When cubic Ag3 Nb1 S4 in No. 215 is calculated with PBEsol (remark: doubtful), the electron band mass is 1.34 m0.
We ran r²SCAN on tetragonal Ge1 O8 Si1 Th2 in No. 119 and found that its electron band mass is 0.74 m0.